DFT results

Y on C's site in C (space group Fd-3m) (charge 0, spin 1/2, about Cs symmetry, nucleus: C with 4 C at 1.49 to 1.59 Å and 1 Y at 2.43 Å, 1.49 Å from the atom with the most spin, mean of 2 alike) was studied in r²SCAN on HSE06 geometries (remark: in a test radical the isotropic part was over 25% off the all-electron value), where its carbon-13 contact hyperfine coupling equals -12.8 MHz and its ¹³C anisotropic hyperfine parameter b (A∥ = a + 2b) equals 1.26 MHz.